First-principles data

Compound	Space group	Case	Theory	Remark	Result
amorphous InGaO_x (In/Ga = 2/1)	-	O atom (bonded to 1 In and 2 Ga; 3.47 Å from the defect) at an O vacancy (charge +2; the missing O was bonded to 2 In and 2 Ga; nearest metals In at 1.8 Å, Ga at 2.1 Å, In at 2.2 Å, Ga at 2.6 Å and Ga at 3.4 Å)	LAK on r2SCAN geometries	such values missed their lab check; a learned potential made the glass; includes a lasting rearrangement of the glass	quadrupole coupling C_Q of ¹⁷O -3.65 MHz
bare Mo(110)	-	band of the antisymmetric C-H stretch of CH2 bonded to C and three Mo (one mode per cell) at the reacting site after the step ZnEt2 → ZnEt* + Et*, 1.1 nm² cell	r2SCAN+rVV10	such values missed their lab check in r2SCAN+rVV10; the product may have lower forms	harmonic wavenumber 2682 cm-1; harmonic wavenumber with D in place of H 1982 cm-1
4H-silicon carbide	P63mc	complex of an oxygen-on-carbon substitution and a scandium-on-silicon substitution (O_C–Sc_Si), 4H polytype, charge +1, on the C site with 4 Si at 1.88 to 1.90 Å and the Si site with 4 C at 1.88 to 1.89 Å, atom: C with 3 Si at 1.83 Å and 1 Sc at 2.09 Å, 2.1 Å from the defect	PBEsol ΔSCF on r2SCAN geometries	such values missed their lab check	core-level C 1s binding-energy shift (relative to the same site in the perfect crystal) -0.55 eV; core-level C 1s binding-energy shift (relative to the mean over C's sites in the perfect crystal) -0.57 eV
C vacancy near the interface of nitridated SiO2 with the polar faces of 4H-SiC	-	0.8 Å into the 4H-SiC from interface 2, the C face, (000-1), of 4H-SiC against nitrided SiO2, at a site bonded to 1 O + 3 Si	HSE06 hybrid DFT	one site in one model	net spin moment (charge state -2) 0.00 μB; shortest distance across the vacancy, O-Si (charge state -2) 1.71 Å
amorphous GaZnO_x (Ga/Zn = 2/1)	-	Zn atom (bonded to 4 O; 3.83 Å from the defect) at interstitial H (charge +1; as a hydroxyl; nearest metals Ga at 2.4 Å, Zn at 2.5 Å, Zn at 2.6 Å, Ga at 2.8 Å and Ga at 3.1 Å)	HSE06 on r2SCAN geometries	such values missed their lab check; a learned potential made the glass	quadrupole coupling C_Q of ⁶⁷Zn -15.2 MHz
InSb (F-43m) at a substitutional Mg doping level of 4.5×10²⁰ cm⁻³ (In-site dopant fraction x = 3.12%)	-	periodic doping, neutral charge state, lattice vectors held at pristine r2SCAN+rVV10 values, SOC off	TASK on r2SCAN geometries	not checked against measurements	calculated band gap of the undoped host 0.403 eV
w-aluminum nitride	-	phosphorus-on-aluminum substitution (P_Al), total magnetic moment 1 μB for q = -1 and 0 μB for q = -2	r2SCAN meta-GGA	one charge is never the lowest (negative U); such values missed their lab check	relaxation energy (charge -1, from the geometry of charge -2) 0.86 eV; Huang Rhys factor (charge -1, from the geometry of charge -2) 15; effective phonon energy (charge -1, along the -1/-2 configuration coordinate) 51 meV; relaxation energy (charge -2, from the geometry of charge -1) 0.94 eV; Huang Rhys factor (charge -2, from the geometry of charge -1) 16; effective phonon energy (charge -2, along the -1/-2 configuration coordinate) 52 meV
bare m-HfO2(-111) surface	-	C atom (in CF; bonded to F, and to O and Hf of the surface) of reacted CF2 (split into CF (on Hf and O) and F (on Hf)), 0.76 nm⁻² coverage	r2SCAN ΔSCF on r2SCAN+rVV10 geometries	not checked against measurements; other products may be lower; less sure, as electrons probably drifted into a level that the hole pulls down	core-level C 1s binding-energy shift (relative to C bonded to 2 F in gaseous CF2) -4.59 eV; final-state (screening) part of the C 1s shift (relative to C bonded to 2 F in gaseous CF2) -3.18 eV
5-coordinated surface site of ScF3 (100)	-	reaction Sc* + 3 F* + 3 Ga(NMe2)3(g) → Sc vacancy + Sc(NMe2)3(g) + 3 GaF(NMe2)2(g) at a top Sc atom (originally bonded to 5 F), surface area of 1.62 nm² per cell	ωB97M-V//r2SCAN+rVV10	r2SCAN+rVV10 missed its lab check on which materials etch; includes a rearrangement of the surface; the vacancy's form may be peculiar to r2SCAN+rVV10	overall reaction energy per atom removed 7.49 eV
reaction AlH2(Me-amd)* → AlH2* + Me-amd* on Al/Cu-terminated θ-CuAl2(101)	-	Me-amd: N,N'-dimethylacetamidinate	RPBE//rev-vdW-DF2	this method puts whole depositions too far uphill	reaction energy (each species adsorbed separately) 0.08 eV
Q³ α-cristobalite SiO2(101) surface (4.9 SiOH nm⁻²)	-	band of the O-H stretch of OH bonded to Ga (one mode per cell) at the reacting site after the step Ga-O-H* + HfCl4 → Ga-O-HfCl3* + HCl (earlier: GaMe3 binds at O-H and loses Me as CH4, then H2O replaces the grafted group's Me with OH, releasing CH4 (twice)), in-plane cell area of 1.6 nm²	rev-vdW-DF2	not checked against measurements; the product may have lower forms	infrared intensity (per cell, field normal to the surface) 23 km/mol
SiH2I2* → SiH2I* + I* on Si-terminated PtSi(011) (b < a < c) with 15.8 Si nm⁻² preadsorbed	-	in-plane cell area 1.58 nm²	harmonic transition-state theory on r2SCAN+rVV10//rev-vdW-DF2	the same calculation in rev-vdW-DF2 missed its lab check on clean surfaces' barriers; the surface itself rearranges; the layer rearranges into a lower form than its reference; the search may have missed a lower arrangement of the layer	log10 of the backward rate constant in s⁻¹ (300 °C, per site at unit coverages) -0.9
(2×1) Si(100) with one bromine atom chemisorbed on each atom of the surface dimers	-	etch step (*Si)2SiBr2 + F2(g) → (*Si)SiBr2F + *SiF (F2 breaking the Si-Si back bond; once the site has reacted with 1 Br2), simulation cell of 1.18 nm²	r2SCAN+rVV10	includes the strain of a crowded layer; its k-points omit Γ, so the gap may be too wide; one ligand starts as a bridge to another atom	highest occupied level of the slab (before the step, relative to vacuum) -5.82 eV; lowest unoccupied level of the slab (before the step, relative to vacuum) -4.41 eV
Ag_i in amorphous La2O3	-	q = +1, cell-to-cell mean	r2SCAN meta-GGA	a learned potential made the glass	Bader charge of Ag (at the start of migration) 0.45 e; net spin moment (at the start of migration) 0.0 μB; distance from Ag to its nearest atom (at the start of migration) 2.09 Å
amorphous phase of In2O3	-	reaction In-O + NH3 → In-NH2 + H-O of one molecule with one In-O bond, for one 2.24 Å In–O linkage taken as typical, its attacked In having 6 bonds to O and its outgoing O bridging 4 In at 99°, 100° and 103° to the linkage	PBE0-D3(BJ) on r2SCAN+rVV10 geometries	not checked against measurements; a learned potential made the glass; other bonds change too; the search is unsure in glasses with a metal; includes a lasting rearrangement of the glass	energy of the molecule beside the bond before it reacts (relative to the free gas and the empty glass) 2.01 eV
dissociation of Mo(NH3)(PF3)5* into Mo(NH3)(PF3)4* and PF3* on Mo/N-terminated β-Mo2N(001)	-	-	harmonic transition-state theory on optB88-vdW//rev-vdW-DF2	the same calculation in rev-vdW-DF2 missed its lab check on barriers; a lower path, on which other bonds change too, may exist; only an estimate, as no saddle converged	log10 of the forward rate constant in s⁻¹ (200 °C) 2.1; log10 of the forward rate constant in s⁻¹ (300 °C) 4.2; log10 of the forward rate constant in s⁻¹ (400 °C) 5.8; log10 of the backward rate constant in s⁻¹ (300 °C, per site at unit coverages) -10.5
corundum (alumina)	-	complex of a gallium-on-aluminum substitution and an oxygen vacancy (Ga_Al–V_O), charge -1, spin 1/2, about C1 symmetry, nucleus: Ga with 3 O at 1.99 to 2.21 Å, part of the defect and with the most spin	HSE06 hybrid DFT	-	quadrupole coupling eQVzz/h of ⁶⁹Ga 59.9 MHz; field-gradient asymmetry η 0.43; net spin on the atom (in its Voronoi cell) 0.295 electrons; net s spin on the atom (in its PAW sphere) 0.034 electrons; net p spin on the atom (in its PAW sphere) 0.178 electrons; net d spin on the atom (in its PAW sphere) 0.022 electrons
a-HfO2-coated a-SiO2	-	O atom (bonded to 1 O at 1.45 Å and 2 Hf at 2.21 to 2.24 Å; 2.8 Å from the defect's centre; 3.0 Å into the amorphous HfO2 from the interface) at interstitial O (charge +2; 1.8 Å into the amorphous HfO2 from the interface) in a stack	HSE06 hybrid DFT	one small model of the interface; includes a wider rearrangement of the stack; atoms move off their sites	intrinsic-atomic-orbital (IAO) charge of O (ground state) -0.41 e
Al,H-codoped monoclinic Hf0.5Zr0.5O2 (P21/c) with Al on 6.25% of cation sites and H on 3.12% of anion sites	-	no applied stress, one SQS realization with cell contents Hf15Zr15Al2O62H2	r2SCAN+rVV10	not checked against measurements	mean optical permittivity 4.66
Si2N2O (disilicon dinitride oxide)	Cmc21	phosphorus-on-silicon substitution (P_Si), spin magnetic moments of 1 and 0 μB in charge states -2 and -3, respectively, metastable in charge state -2	HISS + one-dimensional multiphonon theory with HSE06 coupling	it has rearranged away from the named sites; one charge is never the lowest (negative U); other routes probably dominate; the repulsion is overstated; such values missed their lab check badly, and real capture can be far faster	direct multiphonon capture cross-section at 300 K (electron capture at charge -2) 4.9e-23 cm²
reaction Hf(N(CH3)2)2Cp(NH)* + H* → Hf(N(CH3)2)Cp(NH)* + HN(CH3)2* on Hf/N-terminated HfN(100)	-	-	harmonic transition-state theory on rev-vdW-DF2	this method missed its lab check on barriers; the barrier may be far too high, as the path may not begin at the reactant's lowest pose	log10 of the forward rate constant in s⁻¹ (200 °C, per site at unit coverages) -6.6; log10 of the forward rate constant in s⁻¹ (300 °C, per site at unit coverages) -3.2; log10 of the forward rate constant in s⁻¹ (400 °C, per site at unit coverages) -0.7; log10 of the backward rate constant in s⁻¹ (300 °C, per site at unit coverages) -1.3
wurtzite gallium nitride	P63mc	complex of a boron-on-gallium substitution and a scandium-on-gallium substitution (B_Ga–Sc_Ga), defect charge +1, Cs point symmetry	RPBE at r2SCAN's lattice	-	mean distance from B to 3 N neighbours (for the defect's B) 1.515 Å
amorphous GaZnO_x (Ga/Zn = 5/1)	-	Zn atom (bonded to 5 O; to 4 O without the defect; 2.45 Å from the defect) at interstitial H (charge -1; as a hydroxyl; nearest metals Zn at 2.5 Å, Ga at 2.5 Å, Ga at 2.5 Å, Ga at 2.6 Å and Ga at 2.8 Å)	r2SCAN meta-GGA	not checked against measurements; a learned potential made the glass; metals trap two of the electrons; includes a lasting rearrangement of the glass; without the cell's charged background, about 0.2 eV higher per unit of positive charge; with the core hole its sign may differ	initial-state Zn 1s binding-energy shift (relative to its element's mean in the defect-free film) -0.32 eV; initial-state Zn 1s binding-energy shift (relative to the same atom without the defect) -0.71 eV
zinc-blende GaP	F-43m	Rh on Ga's site, net spin 1 μB at charge +1 and 0 μB at charge 0	r2SCAN meta-GGA	the spin is unsure; a lower electronic state was found; such values missed their lab check	emission width at 0 K (hole capture at charge 0) 0.14 eV
anatase titanium dioxide	I41/amd	complex of a nitrogen-on-oxygen substitution and a nitrogen-on-oxygen substitution (N_O–N_O), charge -1, spin 1/2, about C1 symmetry, nucleus: O with 3 Ti at 1.89 to 2.02 Å, 2.8 Å from the atom with the most spin	PBEsol on HSE06 geometries	this charge is never the stable one	isotropic ¹⁷O hyperfine coupling a -7.16 MHz; axial ¹⁷O hyperfine coupling b (A∥ = a + 2b) -3.65 MHz; quadrupole coupling eQVzz/h of ¹⁷O -0.77 MHz; net spin on the atom (in its Voronoi cell) 0.023 electrons
trigonal yttrium oxyfluoride	-	beryllium-on-yttrium substitution (Be_Y)	HSE06 hybrid DFT	a charge may not be stable; the carriers may be the host's own; the host's gap may be too narrow; not checked against measurements	transition level above valence band (+3/+2) 1.11 eV; transition level below conduction band (+3/+2) 5.53 eV; transition level above valence band (+2/+1) 1.14 eV; transition level below conduction band (+2/+1) 5.50 eV
free-standing puckered SnS ML with Si at one Sn site	-	-	r2SCAN+rVV10 + SOC	the same atoms are lower as another defect; an unsure charge correction; such values missed their lab check	transition level above valence band (0/-2) 2.08 eV; transition level below conduction band (0/-2) -0.29 eV; transition level relative to the vacuum level (0/-2) -2.89 eV
NaCl	Fm-3m	(210) surface, 16.3 Å slab, with a stepped cut in a cell of 5.60 × 12.52 Å, for the Na atom 2.46 Å below the outermost atom	r2SCAN meta-GGA	-	Bader charge 0.88 e; shortest Na-Cl distance 2.725 Å
bond scission HCHO(a) → HCO(a) + H(a) on Ru(0001) with an ethylbenzene adlayer of 1.3 molecules/nm²	-	1.59 nm² cell, PhEt: ethylbenzene	harmonic transition-state theory on RPBE//rev-vdW-DF2	an adsorbed state may be short-lived	log10 of the backward rate constant in s⁻¹ (300 °C, per site at unit coverages) 7.6
(Mg, Ta)-codoped t-Hf0.5Zr0.5O2 (P42/nmc) with dopants on 6.25% and 12.5% of cation sites, respectively	-	no applied stress, one SQS realization with cell contents Hf13Zr13Ta4Mg2O64	DFT-LDA	not checked against measurements; the tetragonal cell is distorted, and is tetragonal only on average	shortest edge of the pseudocubic cell 4.999 Å; middle edge of the pseudocubic cell 5.015 Å; longest edge of the pseudocubic cell 5.112 Å
gaseous BCl(OMe)	-	name: chloro(methoxo)boron	binary-encounter-Bethe (BEB) theory on G0W0 levels//ωB97X-D3(BJ)	this method missed its lab check	peak total electron-impact ionization cross section 9.74 Å²
(0001)-oriented β-Si3N4 covered by NH2 and NH species at respective areal densities of 6.0 and 6.0 per nm²	-	etch step (*N)SiF3 + COF2(g) → *N(COF) + SiF4(g) (COF2 breaking the last Si-N back bond; once the site has reacted with 2 HF; the site also has a dative bond), simulation cell of 1.50 nm²	r2SCAN+rVV10	other bonds change too; the reference surface relaxed to a lower form; the saddle covers only a later part of the step	zero-point correction to the activation barrier (from the adsorbed state) -0.04 eV; zero-point correction to the transition-state energy (relative to the separated reactants) -0.01 eV